Relaxed structures from a DFT study of these cases:
- C on O's site with added H near the interface of amorphous SiO2 on amorphous InGaZnO4 (model 2)
- C on O's site near the interface of amorphous SiO2 on amorphous InGaZnO4 (model 2)

They can include metastable forms and reference structures, such as a clean host or a free molecule. Learned potentials proposed many of the starting structures, and made any amorphous part.

A periodic cell (CGa20HIn20O149Si35Zn20, charge +2, net moment 1 μB), relaxed in r2SCAN:
246
Lattice="11 0 0 0 11 0 0 0 26.7144" pbc="T T T"
In 8.449 5.779 0.027
O 3.628 9.019 0.115
Zn 9.101 1.153 0.219
O 7.074 1.448 0.173
Zn 10.834 3.509 0.505
O 7.31 3.939 0.501
O 6.767 6.898 0.729
Zn 5.956 0.141 0.904
O 6.865 9.464 0.885
Ga 2.652 10.477 1.031
O 9.81 10.54 0.988
Zn 2.76 7.504 1.126
O 9.816 7.82 1.244
Zn 2.498 2.524 1.602
O 4.027 6.203 1.656
O 1.548 9.119 1.718
O 4.318 0.016 1.779
O 9.687 2.437 1.831
O 1.149 4.051 1.906
O 9.149 5.332 2.032
O 1.719 0.833 2.061
Zn 10.799 6.55 2.239
In 8.566 9.21 2.235
Zn 10.685 0.651 2.399
In 7.953 3.454 2.523
In 5.778 6.687 2.57
O 3.589 3.23 2.974
O 1.549 6.77 2.964
In 2.914 5.164 3.104
O 6.71 2.022 3.373
O 7.529 7.67 3.449
Ga 1.77 8.56 3.497
Ga 4.685 10.264 3.457
In 0.045 3.48 3.556
O 6.826 5.085 3.609
O 9.038 10.762 3.569
O 3.672 8.728 3.67
Ga 8.553 6.003 3.75
O 6.476 10.193 3.81
Zn 4.929 2.398 4.04
Zn 2.077 0.881 4.072
O 0.294 1.595 4.241
O 9.239 4.079 4.34
O 10.099 6.839 4.297
Ga 7.472 0.682 4.406
O 4.519 6.242 4.379
O 1.12 10.062 4.396
O 3.955 0.619 4.488
O 1.625 4.528 4.957
Zn 10.184 0.108 5.12
Zn 7.05 8.707 5.17
Ga 5.821 5.175 5.312
Ga 3.85 7.724 5.397
O 1.842 7.843 5.487
O 4.64 3.661 5.618
O 8.718 1.308 5.671
In 0.401 6.155 5.713
O 5.129 9.031 5.967
Ga 2.83 3.584 6.115
O 6.78 6.795 6.123
O 6.227 1.039 6.23
Ga 1.42 9.591 6.158
In 9.071 3.238 6.348
O 2.492 1.766 6.383
O 7.13 4.271 6.37
O 8.369 9.595 6.391
In 4.402 0.11 6.529
O 0.16 10.807 6.811
O 9.681 5.277 6.916
O 4.1 6.655 6.953
Zn 6.172 2.78 7.239
O 2.827 9.85 7.242
Zn 7.815 0.432 7.338
Ga 7.91 5.852 7.266
Ga 0.939 1.426 7.388
O 10.915 2.945 7.386
Zn 5.659 7.758 7.474
O 1.22 6.242 7.682
O 2.73 4.117 7.892
Ga 8.955 8.986 7.996
O 8.039 2.301 8.141
Ga 3.08 5.95 8.264
Zn 0.1 4.589 8.368
O 8.495 7.306 8.423
O 4.447 0.563 8.628
H 0.439 10.004 8.734
Zn 3.283 2.463 8.852
O 5.372 3.081 8.965
O 7.186 5.304 8.958
O 1.613 1.305 9.101
Ga 0.663 7.308 9.119
O 5.36 8.598 9.103
O 8.047 10.191 9.089
C 10.969 9.152 9.222
In 3.557 9.656 9.18
O 2.494 7.605 9.589
O 10.588 5.957 9.734
O 4.191 5.757 9.77
Ga 8.481 2.64 9.883
Ga 5.679 4.668 9.85
Ga 8.686 5.956 9.933
O 9.915 1.495 10.106
In 5.281 1.366 10.403
Ga 0.646 1.936 10.525
In 6.791 8.868 10.549
O 10.756 9.375 10.557
Zn 9.238 10.821 10.55
O 8.937 4.217 10.714
O 3.62 2.571 10.815
O 0.982 3.713 10.905
O 3.226 10.476 11.019
O 7.256 1.913 11.137
Ga 3.663 7.014 11.148
O 8.01 7.116 11.221
O 5.784 10.585 11.438
Ga 2.692 3.839 11.675
O 5.95 4.707 11.671
Zn 10.491 4.644 11.886
O 5.293 7.817 11.901
O 8.359 9.721 11.873
In 1.424 10.074 11.855
O 0.759 1.05 12.138
O 2.965 5.62 12.23
O 2.669 8.217 12.312
O 10.761 6.433 12.544
In 9.515 8.058 12.534
Zn 7.014 3.347 12.568
In 7.226 0.309 12.794
In 6.69 6.309 12.804
In 4.253 9.649 12.812
Zn 1.422 6.993 13.19
O 2.575 3.368 13.45
O 0.24 9.069 13.397
O 6.039 2.003 13.591
O 7.983 4.69 13.615
O 10.318 3.552 13.656
O 8.881 0.751 13.872
In 0.866 2.142 13.905
O 2.373 10.469 13.857
O 8.089 7.448 13.97
O 5.555 10.601 14.198
In 3.422 5.05 14.286
O 5.223 6.218 14.403
Si 9.13 4.122 14.637
Si 1.067 9.874 14.591
Si 5.482 1.122 14.845
O 0.079 0.091 15.046
O 2.089 6.494 15.069
O 8.893 9.474 15.234
Si 9.428 10.994 15.163
O 3.992 1.529 15.28
O 8.372 3.009 15.528
Si 8.073 8.108 15.455
O 3.94 8.23 15.57
O 9.771 5.154 15.732
Si 5.222 7.239 15.703
O 1.518 2.54 15.763
O 6.497 8.195 15.823
O 1.36 8.908 15.833
O 6.486 1.262 16.112
Si 2.453 7.745 16.071
Si 3.038 2.457 16.185
O 3.803 4.001 16.183
O 9.036 0.69 16.553
Si 7.928 1.862 16.567
O 8.776 7.322 16.651
O 5.022 6.232 16.951
Si 9.351 5.889 17.122
Si 4.611 4.752 17.451
O 2.531 7.478 17.641
O 3.093 1.974 17.701
O 5.9 3.907 17.83
O 8.21 5.072 17.909
O 7.94 2.422 18.071
O 10.543 6.18 18.169
O 0.698 0.794 18.426
Si 7.366 3.852 18.53
O 3.627 4.823 18.697
Si 1.958 1.783 18.828
Si 2.552 7.916 19.209
O 1.349 3.208 19.273
O 9.835 9.775 19.262
O 2.957 9.46 19.442
Si 10.819 0.049 19.583
Si 10.83 6.553 19.732
O 1.105 7.535 19.791
O 2.844 1.088 19.994
O 3.627 7.05 20.027
O 7.335 3.918 20.127
Si 3.766 5.459 20.194
O 9.895 1.132 20.381
O 9.655 7.423 20.441
O 0.081 5.156 20.527
Si 2.527 10.598 20.528
Si 9.263 8.985 20.606
O 0.93 10.496 20.639
Si 1.217 4.005 20.675
O 5.211 5.248 20.807
O 7.673 9.044 20.961
O 2.607 4.754 21.059
Si 6.486 4.473 21.385
Si 9.371 0.579 21.821
O 0.949 2.862 21.786
O 9.794 9.964 21.849
O 7.75 0.531 21.93
O 3.175 10.465 21.975
O 5.935 3.227 22.245
O 7.358 5.503 22.237
Si 7.223 9.997 22.222
O 5.634 9.851 22.297
O 10.031 1.49 22.979
Si 4.397 10.598 22.994
Si 0.456 2.242 23.178
O 4.885 1.089 23.367
O 9.651 4.972 23.369
O 8.882 7.394 23.357
Si 8.298 5.878 23.488
Si 5.361 2.602 23.591
O 7.817 9.694 23.715
O 1.411 1.195 23.994
O 4.022 3.37 24.154
O 0.489 3.451 24.243
O 0.998 5.981 24.224
Si 8.902 8.668 24.353
O 3.914 9.903 24.363
Si 10.818 4.888 24.453
O 6.513 2.765 24.739
O 3.286 7.317 24.779
O 10.327 9.224 24.801
O 7.585 5.619 24.889
Si 2.11 6.345 25.339
Si 4.075 8.632 25.325
O 5.659 8.307 25.41
Si 1.27 1.231 25.616
Si 3.529 3.512 25.676
O 8.232 8.152 25.779
O 2.798 4.934 25.891
O 10.288 4.927 26.013
O 10.861 1.793 26.199
O 2.457 2.327 26.206
O 1.604 10.769 26.217
Si 6.43 2.89 26.351
O 1.354 7.12 26.547
Si 6.802 8.236 26.518
O 4.819 3.163 26.653
In 0.056 9.028 26.705

A periodic cell (CGa20HIn20O149Si35Zn20, charge +1), relaxed in r2SCAN:
246
Lattice="11 0 0 0 11 0 0 0 26.7144" pbc="T T T"
In 8.403 5.794 0.035
O 3.58 9.062 0.119
Zn 9.009 1.218 0.198
O 6.982 1.489 0.202
Zn 10.784 3.538 0.511
O 7.229 3.99 0.52
O 6.737 6.935 0.715
O 6.811 9.509 0.858
Zn 5.888 0.169 0.966
Ga 2.573 10.515 1.012
O 9.74 10.604 0.957
Zn 2.671 7.552 1.142
O 9.745 7.878 1.235
O 3.978 6.253 1.626
Zn 2.46 2.566 1.665
O 1.463 9.184 1.72
O 4.202 0.142 1.762
O 9.569 2.493 1.773
O 1.097 4.082 1.891
O 1.624 0.881 2.01
O 9.095 5.378 2.047
In 8.517 9.291 2.215
Zn 10.583 0.775 2.345
Zn 10.714 6.623 2.264
In 5.719 6.737 2.543
In 7.872 3.498 2.557
O 1.504 6.831 2.845
O 3.559 3.333 2.993
In 2.863 5.253 3.11
O 6.569 2.139 3.428
O 7.468 7.738 3.404
Ga 4.524 10.396 3.447
Ga 1.687 8.591 3.528
O 8.924 10.861 3.55
In 0.001 3.654 3.585
O 6.769 5.159 3.614
O 3.591 8.825 3.617
O 6.325 10.328 3.709
Ga 8.493 6.056 3.776
Zn 1.909 0.798 4
O 0.243 1.725 4.149
Zn 4.795 2.505 4.184
O 10.058 6.854 4.311
Ga 7.343 0.763 4.414
O 9.156 4.111 4.358
O 4.471 6.331 4.359
O 0.982 10.052 4.437
O 3.757 0.72 4.55
Zn 10.133 0.295 5.048
O 1.491 4.669 4.955
Zn 6.894 8.784 5.002
Ga 5.773 5.26 5.32
O 1.862 7.787 5.387
Ga 3.759 7.784 5.373
O 8.61 1.378 5.658
O 4.487 3.884 5.714
In 0.326 6.326 5.868
O 5.062 9.069 5.892
O 6.75 6.79 6.086
O 6.103 1.124 6.156
Ga 2.695 3.975 6.26
Ga 1.122 9.604 6.279
O 7.958 9.654 6.336
In 9.022 3.264 6.389
O 7.079 4.272 6.366
In 4.377 0.057 6.506
O 0.172 0.239 6.657
O 2.57 2.263 6.935
O 9.645 5.31 6.95
O 4.089 6.786 6.982
Zn 6.132 2.794 7.244
O 2.74 9.921 7.195
Zn 7.753 0.399 7.317
Ga 7.84 5.849 7.291
Zn 5.728 7.878 7.401
Ga 0.891 1.598 7.536
C 10.907 8.734 7.514
O 10.737 2.997 7.628
O 1.971 5.025 7.696
Ga 8.947 8.864 7.666
O 0.418 7.391 7.784
O 7.946 2.21 8.172
H 0.239 9.394 8.338
Zn 0.085 4.67 8.437
Ga 3.121 6.297 8.398
O 8.256 7.314 8.454
O 4.528 0.488 8.625
Zn 3.311 2.181 8.825
O 5.207 3.098 8.896
O 7.208 5.124 8.968
O 8.166 10.044 8.977
O 5.309 8.562 9.088
In 3.517 9.657 9.127
O 1.58 1.175 9.202
O 2.429 7.572 9.642
Ga 0.544 7.456 9.665
O 4.231 5.771 9.79
O 10.577 5.917 9.824
Ga 8.543 2.488 9.878
Ga 5.667 4.603 9.856
Ga 8.659 5.834 9.933
O 9.913 1.293 10.184
Zn 9.547 10.427 10.287
In 5.33 1.304 10.411
In 6.909 8.803 10.391
Ga 0.619 1.815 10.614
O 9.002 4.086 10.694
O 10.957 8.917 10.662
O 3.635 2.462 10.803
O 0.996 3.587 10.985
O 3.257 10.37 11.021
O 7.251 1.89 11.127
O 8.062 7.018 11.219
Ga 3.781 6.923 11.264
O 5.871 10.505 11.379
Ga 2.72 3.716 11.7
O 5.978 4.661 11.673
O 8.47 9.645 11.77
Zn 10.51 4.559 11.912
O 5.395 7.759 11.898
In 1.458 9.914 11.864
O 0.796 0.899 12.198
O 3.039 5.495 12.244
O 2.767 8.102 12.368
O 10.849 6.341 12.546
In 9.619 8.001 12.455
Zn 7.044 3.299 12.568
In 7.363 0.232 12.681
In 6.773 6.271 12.8
In 4.351 9.592 12.761
Zn 1.446 6.966 13.291
O 2.639 3.261 13.481
O 0.341 8.91 13.508
O 6.136 1.912 13.58
O 8.049 4.628 13.612
O 10.364 3.448 13.691
O 8.933 0.656 13.889
In 0.921 2.036 13.929
O 8.206 7.405 13.945
O 2.456 10.376 13.861
O 5.652 10.508 14.153
In 3.473 4.975 14.288
O 5.279 6.152 14.386
Si 9.175 4.041 14.65
Si 1.167 9.798 14.629
Si 5.584 1.013 14.817
O 0.156 0.014 15.051
O 2.164 6.435 15.122
Si 9.503 10.92 15.177
O 4.099 1.431 15.29
O 8.979 9.406 15.309
Si 8.155 8.036 15.437
O 8.379 2.957 15.545
O 4.027 8.16 15.605
Si 5.303 7.163 15.689
O 1.609 2.436 15.776
O 9.827 5.06 15.753
O 6.573 8.124 15.779
O 1.478 8.883 15.91
O 6.571 1.135 16.105
Si 2.545 7.692 16.114
Si 3.136 2.365 16.176
O 3.897 3.916 16.171
O 9.143 0.659 16.557
Si 7.985 1.782 16.571
O 8.798 7.22 16.648
O 5.136 6.145 16.935
Si 9.39 5.804 17.133
Si 4.673 4.686 17.447
O 3.167 1.923 17.711
O 2.628 7.42 17.683
O 5.93 3.829 17.905
O 8.265 4.974 17.934
O 7.967 2.331 18.084
O 10.575 6.135 18.177
O 0.736 0.755 18.396
Si 7.414 3.762 18.565
O 3.635 4.818 18.647
Si 1.993 1.749 18.802
O 1.372 3.174 19.242
Si 2.597 7.883 19.239
O 9.837 9.753 19.239
Si 10.839 0.018 19.547
O 3.014 9.424 19.475
Si 10.861 6.538 19.731
O 1.125 7.534 19.777
O 2.85 1.062 19.995
O 3.637 7.002 20.084
O 7.41 3.832 20.168
Si 3.8 5.407 20.159
O 9.93 1.117 20.338
O 9.679 7.409 20.435
O 0.141 5.146 20.528
Si 2.537 10.573 20.532
Si 1.253 3.968 20.65
Si 9.268 8.972 20.591
O 0.941 10.443 20.6
O 5.273 5.185 20.694
O 7.675 9.032 20.94
O 2.667 4.672 21.034
Si 6.515 4.441 21.373
O 7.75 0.536 21.849
Si 9.374 0.581 21.772
O 0.956 2.835 21.759
O 9.795 9.966 21.822
O 3.15 10.47 21.995
O 7.332 5.518 22.222
Si 7.212 10.014 22.179
O 5.913 3.245 22.267
O 5.62 9.891 22.26
O 10.005 1.508 22.933
Si 4.388 10.62 22.995
Si 0.429 2.257 23.157
O 9.614 5.005 23.349
O 8.834 7.428 23.337
O 4.865 1.114 23.363
Si 8.262 5.909 23.48
Si 5.318 2.632 23.61
O 7.798 9.737 23.677
O 1.369 1.218 23.989
O 3.969 3.39 24.157
O 0.451 3.484 24.197
O 0.95 6.016 24.208
Si 8.865 8.702 24.336
Si 10.777 4.915 24.437
O 3.914 9.934 24.367
O 6.456 2.804 24.767
O 3.232 7.363 24.766
O 10.293 9.248 24.783
O 7.554 5.652 24.881
Si 2.054 6.393 25.328
Si 4.032 8.662 25.335
O 5.608 8.311 25.407
Si 1.212 1.271 25.612
Si 3.459 3.547 25.677
O 8.184 8.201 25.754
O 2.737 4.977 25.871
O 10.24 4.946 25.993
O 10.794 1.834 26.171
O 2.389 2.368 26.201
O 1.543 10.799 26.19
Si 6.352 2.932 26.381
O 1.293 7.179 26.52
Si 6.761 8.271 26.506
O 4.742 3.211 26.662
In 10.999 9.078 26.705

A periodic cell (CGa20HIn20O149Si35Zn20, charge +1), relaxed in r2SCAN:
246
Lattice="11 0 0 0 11 0 0 0 26.7144" pbc="T T T"
In 8.405 5.696 0.037
O 3.587 9.029 0.134
Zn 9.005 1.179 0.186
O 6.971 1.396 0.161
O 7.308 3.868 0.533
Zn 10.782 3.486 0.677
O 6.74 6.856 0.684
Zn 5.831 0.082 0.858
O 6.761 9.428 0.856
O 9.681 10.503 0.86
Zn 2.718 7.484 1.142
Ga 2.573 10.456 1.098
O 9.764 7.812 1.27
O 3.999 6.157 1.609
O 4.184 0.165 1.768
Zn 2.503 2.423 1.769
O 1.468 9.144 1.773
O 9.62 2.311 1.856
O 9.124 5.29 2.02
O 1.089 3.868 2.099
In 8.499 9.253 2.188
Zn 10.555 0.544 2.302
O 1.521 0.82 2.297
Zn 10.762 6.518 2.252
In 5.738 6.67 2.51
In 8.003 3.434 2.627
O 1.564 6.756 2.787
O 3.664 3.273 2.979
In 2.879 5.162 3.114
O 7.481 7.725 3.351
Ga 4.65 10.393 3.446
O 6.663 2.125 3.518
Ga 1.794 8.491 3.532
O 9.097 10.824 3.517
O 6.872 5.123 3.596
O 3.72 8.817 3.563
Ga 8.512 6.097 3.673
O 6.461 10.325 3.72
In 0.201 3.233 3.876
Zn 1.907 0.566 4.245
Zn 4.855 2.466 4.219
O 10.099 6.757 4.227
O 4.567 6.271 4.313
O 9.329 3.883 4.376
Ga 7.452 0.755 4.479
O 3.837 0.657 4.566
O 0.931 9.836 4.564
O 1.592 4.592 4.951
Zn 7.046 8.731 5.057
O 0.558 1.609 5.161
Ga 5.853 5.244 5.294
O 2.116 7.638 5.267
Ga 3.975 7.743 5.346
Zn 9.997 10.737 5.29
O 4.566 3.862 5.735
O 8.73 1.251 5.769
In 0.318 6.165 5.804
O 5.226 9.061 5.92
O 6.803 6.826 6.008
O 8.398 9.625 6.118
O 6.173 1.139 6.202
Ga 2.775 3.993 6.32
O 7.142 4.303 6.326
Ga 1.328 9.13 6.304
In 9.059 3.237 6.429
In 4.459 0.033 6.525
O 2.642 2.251 6.906
O 9.658 5.295 6.955
O 4.207 6.724 6.971
O 0.287 7.787 7.044
O 0.171 10.63 7.007
O 2.819 9.858 7.1
Ga 0.87 1.56 7.204
Zn 6.077 2.913 7.217
Ga 7.911 5.923 7.205
Zn 7.692 0.557 7.434
Zn 5.796 7.824 7.491
O 10.791 2.994 7.625
O 1.961 5.099 7.651
Ga 8.921 9.156 7.819
O 7.913 2.393 8.18
Ga 3.053 6.444 8.342
O 8.23 7.524 8.299
C 10.697 9.954 8.258
O 4.472 0.543 8.602
Zn 0.089 4.716 8.58
Zn 3.171 2.155 8.814
O 5.202 3.242 8.892
O 7.18 5.379 8.905
O 1.435 1.205 9.024
Ga 0.353 8.136 8.999
O 7.806 10.275 8.969
H 10.793 10.737 9
O 5.235 8.59 9.111
In 3.438 9.694 9.118
O 2.235 7.853 9.232
O 10.593 6.444 9.446
Ga 5.651 4.8 9.777
O 4.141 5.936 9.783
Ga 8.745 6.138 9.767
Ga 8.499 2.712 9.882
In 5.319 1.479 10.32
O 9.779 1.461 10.269
Zn 9.324 10.602 10.338
O 9.2 4.348 10.387
Ga 0.552 1.898 10.466
In 6.749 8.955 10.456
O 3.545 2.524 10.723
O 0.946 3.705 10.805
O 10.742 9.081 10.753
O 3.146 10.466 10.981
O 7.197 2.113 11.128
O 8.019 7.153 11.13
Ga 3.852 6.955 11.344
O 5.745 10.708 11.375
Ga 2.64 3.79 11.62
O 5.937 4.832 11.607
O 8.286 9.749 11.778
In 1.334 9.984 11.771
Zn 10.474 4.614 11.882
O 5.39 7.889 11.965
O 0.788 1.022 12.081
O 3.022 5.537 12.232
O 2.728 8.152 12.238
In 9.616 8.078 12.324
O 10.768 6.354 12.544
Zn 6.844 3.429 12.608
In 7.267 0.37 12.683
In 4.237 9.747 12.721
In 6.803 6.383 12.768
Zn 1.397 7.019 13.165
O 2.557 3.313 13.4
O 8.011 4.696 13.548
O 0.329 8.922 13.49
O 6.039 2.009 13.605
O 10.303 3.486 13.624
O 8.894 0.715 13.844
O 2.401 10.45 13.789
In 0.87 2.067 13.857
O 8.245 7.478 13.887
O 5.585 10.587 14.139
In 3.404 5.004 14.263
O 5.254 6.152 14.342
Si 9.123 4.083 14.591
Si 1.14 9.838 14.58
Si 5.511 1.072 14.83
O 0.119 0.057 14.984
O 2.128 6.505 15.052
Si 9.466 10.978 15.129
O 4.022 1.472 15.294
O 8.929 9.478 15.307
Si 8.167 8.073 15.39
O 8.284 3.006 15.46
Si 5.286 7.164 15.642
O 4.026 8.183 15.572
O 1.534 2.489 15.717
O 9.775 5.056 15.736
O 6.58 8.093 15.735
O 1.501 8.967 15.879
O 6.521 1.183 16.101
Si 2.531 7.738 16.061
Si 3.045 2.408 16.159
O 3.81 3.956 16.157
O 9.123 0.744 16.502
Si 7.946 1.843 16.521
O 8.846 7.267 16.596
O 5.09 6.16 16.901
Si 9.347 5.825 17.105
Si 4.62 4.709 17.421
O 2.593 7.434 17.632
O 3.082 1.959 17.689
O 5.873 3.833 17.857
O 8.165 5.056 17.896
O 7.963 2.405 18.03
O 10.523 6.085 18.183
O 0.696 0.76 18.413
Si 7.357 3.808 18.521
O 3.617 4.824 18.655
Si 1.953 1.752 18.814
Si 2.562 7.879 19.192
O 1.337 3.167 19.284
O 9.824 9.747 19.254
O 2.973 9.421 19.441
Si 10.819 0.013 19.568
Si 10.833 6.51 19.725
O 1.096 7.51 19.737
O 2.843 1.051 19.976
O 7.337 3.839 20.128
O 3.607 7.014 20.052
Si 3.778 5.423 20.163
O 9.912 1.101 20.378
O 9.661 7.391 20.434
Si 2.53 10.563 20.515
O 0.12 5.137 20.557
Si 9.261 8.953 20.598
O 0.933 10.448 20.616
Si 1.238 3.965 20.688
O 5.242 5.222 20.738
O 2.651 4.686 21.046
O 7.669 9.022 20.955
Si 6.478 4.425 21.37
Si 9.386 0.546 21.815
O 0.977 2.825 21.808
O 9.799 9.93 21.839
O 7.763 0.511 21.917
O 3.167 10.447 21.97
O 7.357 5.442 22.231
Si 7.221 9.983 22.213
O 5.859 3.231 22.264
O 5.63 9.857 22.306
O 10.05 1.451 22.977
Si 4.38 10.591 23.002
Si 0.47 2.21 23.2
O 8.846 7.352 23.346
O 4.85 1.084 23.378
O 9.617 4.916 23.425
Si 8.272 5.835 23.498
Si 5.299 2.606 23.621
O 7.823 9.674 23.697
O 1.401 1.174 24.06
O 3.95 3.341 24.206
O 0.494 3.426 24.252
O 0.941 5.959 24.252
Si 8.889 8.63 24.34
O 3.884 9.896 24.369
Si 10.791 4.838 24.506
O 6.454 2.775 24.762
O 3.227 7.32 24.785
O 10.331 9.148 24.776
O 7.542 5.601 24.893
Si 4.025 8.627 25.34
Si 2.058 6.344 25.353
O 5.603 8.269 25.392
Si 1.221 1.262 25.68
Si 3.474 3.509 25.737
O 8.197 8.153 25.763
O 2.74 4.937 25.918
O 10.275 4.857 26.068
O 10.801 1.819 26.226
O 2.409 2.33 26.301
O 1.538 10.809 26.319
Si 6.376 2.869 26.383
O 1.308 7.141 26.545
Si 6.761 8.199 26.487
O 4.778 3.18 26.69
In 10.994 8.979 26.71

A periodic cell (CGa20HIn20O149Si35Zn20, net moment 1 μB), relaxed in r2SCAN:
246
Lattice="11 0 0 0 11 0 0 0 26.7144" pbc="T T T"
O 7.049 1.498 0.095
In 8.508 5.894 0.12
O 3.572 9.034 0.116
Zn 9.062 1.188 0.2
O 7.32 4.006 0.467
Zn 10.77 3.543 0.584
O 6.713 6.952 0.637
O 6.817 9.539 0.81
Zn 5.938 0.238 0.928
O 9.787 10.539 0.893
Ga 2.593 10.501 1.063
Zn 2.67 7.545 1.199
O 9.774 7.763 1.156
O 3.96 6.22 1.631
O 4.261 0.1 1.726
Zn 2.385 2.529 1.705
O 9.596 2.427 1.793
O 1.492 9.168 1.789
O 1.059 4.051 1.997
O 1.654 0.825 2.121
O 9.104 5.363 2.127
In 8.538 9.217 2.114
Zn 10.64 0.711 2.363
Zn 10.677 6.598 2.402
In 7.936 3.527 2.51
In 5.743 6.656 2.478
O 3.595 3.318 2.89
O 1.509 6.831 2.907
In 2.856 5.222 3.133
O 6.667 2.005 3.211
O 7.484 7.704 3.254
Ga 4.617 10.316 3.394
O 9.074 10.787 3.436
O 6.724 5.021 3.491
Ga 1.762 8.583 3.616
O 3.674 8.764 3.624
In 0.003 3.609 3.728
O 6.422 10.261 3.657
Zn 4.894 2.383 3.93
Ga 8.397 6.074 4.018
Ga 7.535 0.678 4.165
Zn 1.948 0.808 4.217
O 0.21 1.65 4.228
O 9.133 4.125 4.438
O 4.519 6.25 4.359
O 10.085 6.809 4.37
O 3.89 0.642 4.453
O 1.011 9.998 4.617
Zn 6.922 8.688 4.94
O 1.572 4.606 5.006
Zn 10.137 0.152 5.106
Ga 5.806 5.103 5.206
O 2.011 7.74 5.446
Ga 3.896 7.7 5.414
O 8.599 1.419 5.519
O 4.6 3.634 5.468
O 7.175 6.612 5.574
O 5.155 9.02 5.939
Ga 2.823 3.581 6.024
In 0.371 6.379 5.952
O 8.198 9.71 5.973
O 6.059 1.093 6.347
O 2.378 1.788 6.289
In 8.984 3.305 6.425
Ga 1.121 9.422 6.441
In 4.258 0.145 6.513
O 6.972 4.29 6.488
O 10.983 0.055 6.899
O 4.353 6.67 7.012
Zn 7.746 0.439 7.072
O 9.548 5.386 7.07
O 2.727 9.898 7.226
Zn 6.101 2.765 7.344
Ga 7.757 5.932 7.254
Ga 8.987 8.753 7.315
Ga 0.877 1.567 7.398
O 10.863 3.095 7.451
Zn 5.749 8.009 7.543
C 10.864 8.336 7.477
O 3.001 4.047 7.797
O 1.347 6.097 7.893
H 9.788 10.777 7.946
O 8.046 2.273 8.133
O 7.66 7.703 8.068
Ga 3.182 5.873 8.175
O 8.955 10.405 8.401
Zn 0.007 4.732 8.462
O 4.319 0.669 8.656
Zn 3.274 2.459 8.865
O 7.193 5.348 9.015
O 1.577 1.371 9.099
O 5.444 3.098 9.111
Ga 0.538 7.625 9.186
O 5.257 8.856 9.155
In 3.383 9.78 9.2
O 10.415 6.159 9.731
O 2.389 7.854 9.728
O 4.158 5.833 9.783
Ga 8.502 2.468 9.884
Ga 5.652 4.721 9.909
Ga 8.653 5.747 10.066
O 9.909 1.338 10.217
Zn 9.613 10.443 10.255
In 5.21 1.359 10.456
Ga 0.623 1.893 10.567
In 6.657 8.718 10.597
O 10.889 8.97 10.659
O 3.575 2.607 10.837
O 8.972 4.052 10.773
O 0.919 3.692 10.939
O 7.228 1.878 11.139
Ga 3.55 7.084 11.143
O 3.186 10.533 11.11
O 7.97 7.029 11.213
O 8.339 9.68 11.547
O 5.759 10.566 11.451
Ga 2.63 3.862 11.681
O 5.973 4.721 11.726
In 1.373 9.93 11.834
O 5.25 7.775 11.935
Zn 10.48 4.549 12.011
O 0.79 0.973 12.155
O 2.921 5.635 12.223
In 9.607 8.035 12.295
O 2.677 8.211 12.461
In 7.313 0.265 12.646
Zn 7.059 3.337 12.553
O 10.727 6.329 12.653
In 4.219 9.696 12.84
In 6.714 6.315 12.858
Zn 1.36 7 13.267
O 2.564 3.382 13.463
O 0.233 8.989 13.506
O 6.151 1.957 13.594
O 8.047 4.68 13.649
O 10.314 3.393 13.711
O 8.86 0.548 13.893
In 0.946 2.026 13.92
O 8.143 7.575 13.864
O 2.357 10.495 13.906
O 5.574 10.564 14.195
In 3.425 5.071 14.259
O 5.242 6.199 14.432
Si 1.079 9.849 14.629
Si 9.157 4.036 14.673
Si 5.552 1.077 14.82
O 0.092 0.07 15.092
O 2.111 6.485 15.123
Si 9.449 10.917 15.222
O 4.071 1.554 15.252
Si 8.122 8.063 15.412
O 8.999 9.397 15.463
O 8.313 2.978 15.559
O 3.976 8.222 15.612
Si 5.26 7.236 15.714
O 1.585 2.507 15.769
O 9.869 4.999 15.79
O 6.54 8.184 15.772
O 1.411 8.92 15.899
O 6.502 1.177 16.138
Si 2.489 7.743 16.105
Si 3.112 2.461 16.166
O 3.859 4.016 16.178
O 9.078 0.697 16.576
Si 7.921 1.811 16.594
O 8.706 7.122 16.56
O 5.098 6.241 16.979
Si 9.395 5.789 17.127
Si 4.655 4.762 17.452
O 3.16 1.996 17.695
O 2.579 7.463 17.675
O 5.935 3.916 17.868
O 8.318 4.963 17.99
O 7.906 2.345 18.113
O 10.569 6.217 18.152
O 0.74 0.812 18.395
Si 7.391 3.792 18.581
O 3.651 4.851 18.685
Si 2 1.804 18.796
Si 2.576 7.93 19.228
O 9.857 9.799 19.23
O 1.379 3.221 19.258
O 2.998 9.472 19.447
Si 10.849 0.07 19.547
Si 10.85 6.58 19.718
O 1.115 7.576 19.792
O 2.873 1.108 19.971
O 3.629 7.061 20.069
O 7.35 3.865 20.18
Si 3.797 5.47 20.187
O 9.931 1.162 20.338
O 9.664 7.45 20.415
O 0.124 5.181 20.506
Si 2.553 10.624 20.515
Si 9.272 9.016 20.577
O 0.956 10.512 20.603
Si 1.248 4.015 20.666
O 5.262 5.28 20.761
O 7.68 9.089 20.926
O 2.65 4.743 21.052
Si 6.476 4.458 21.408
Si 9.387 0.615 21.775
O 0.968 2.875 21.775
O 9.812 10.002 21.804
O 7.763 0.577 21.852
O 3.191 10.513 21.962
O 5.821 3.234 22.221
Si 7.232 10.052 22.189
O 7.332 5.456 22.306
O 5.643 9.903 22.298
O 10.037 1.521 22.938
Si 4.393 10.626 23.012
Si 0.461 2.269 23.177
O 8.807 7.444 23.305
O 4.881 1.107 23.417
O 9.659 5.035 23.378
Si 8.292 5.912 23.526
Si 5.307 2.642 23.611
O 7.862 9.782 23.664
O 1.399 1.225 24.009
O 3.959 3.384 24.173
O 0.474 3.484 24.222
O 0.997 6.002 24.226
Si 8.898 8.709 24.318
O 3.849 9.919 24.344
Si 10.813 4.918 24.478
O 6.491 2.874 24.704
O 10.354 9.186 24.748
O 3.277 7.332 24.761
O 7.646 5.695 24.955
Si 2.1 6.379 25.348
O 5.619 8.378 25.347
Si 4.026 8.662 25.331
Si 1.25 1.274 25.639
Si 3.5 3.54 25.714
O 8.197 8.26 25.734
O 2.77 4.966 25.908
O 10.296 4.946 26.032
O 10.839 1.844 26.195
O 2.432 2.358 26.236
O 1.575 10.805 26.229
Si 6.433 2.968 26.328
O 1.341 7.187 26.521
Si 6.758 8.302 26.459
O 4.821 3.214 26.64
In 0.052 9.028 26.686
